## SrCaIn4Sb2As2 (P21/m), (100) surface
r2SCAN+rVV10 results
surface energy σ: 0.68 J/m²

## MgZn3Sb4 (P21)
r2SCAN+rVV10 results
ρ_calc: 5.87 g cm⁻³
E_compound − E_competing phases: 24 meV/atom
cohesive energy (E_coh): 2.38 eV atom⁻¹